First-principles data

formula & space group & method & elastic modulus c$_{11}$ [GPa] & elastic modulus c$_{12}$ [GPa] & elastic modulus c$_{13}$ [GPa] & elastic modulus c$_{33}$ [GPa] & elastic modulus c$_{44}$ [GPa] & elastic modulus c$_{66}$ [GPa] \\
\hline
tetragonal In$_6$PdCa & P4/mmm & DFT-r2SCAN & 79.5 & 30.6 & 50.6 & 78.7 & 20.3 & 20.0 \\